1. Cr2 K1 O8 Rb1 Sr1 [R3m]: HLE16 (remark: doubtful) conduction-band effective mass 5.04 m₀
2. Ge1 Hf1 O8 Si2 [I-4m2]: LAK conduction-band effective mass 0.42 m₀
3. Al1 Ge2 O7 Sc1 [C2]: DFT-HSE06 conduction-band effective mass 0.42 m₀
4. gallium selenide (GaSe2) [P1], +2.4% [100] uniaxial strain, lateral dimensions fixed: DFT-PBEsol conduction-band effective mass 0.16 m₀